* Mn3Fe2Ge3O12 (Ia-3d): r2SCAN+U local magnetic moment on Mn 4.41 Bohr magnetons, local magnetic moment on Fe -4.04 Bohr magnetons, local magnetic moment on O -0.06 Bohr magnetons